First-principles data

1. SiC (space group P-6m2), -1% uniaxial strain along [0001]: HSE06 calculated band gap Eg 2.58 eV; vs lab value: unstrained SiC (phase not stated): band gap 2.86 eV (298 K, one of two polymorphs)
2. ScCu4Ga (space group F-43m): HSE06 (remark: without LO-TO splitting) highest optical phonon frequency at Γ 327 cm^-1
3. Sn5SSe3Te (space group I4mm): rVV10 (remark: doubtful: it includes the strain energy of another functional's geometry) E_form -0.44 eV atom⁻¹
4. orthorhombic V4TeSe (space group No. 74): HSEsol (remark: doubtful: it includes the strain energy of another functional's geometry) V2Se–V2Te mixing energy (P4/nmm endmembers as reference) -0.301 meV atom⁻¹